Simulation summary

Task: estimate the r²SCANh result for BaCaO2 (R-3m, #166).
Answer: magnetic moment 0.0 μB/atom

Task: estimate the r2SCAN result for MgPdZn2 (Fm-3m, #225).
Answer: magnetic moment 0.0 μB/atom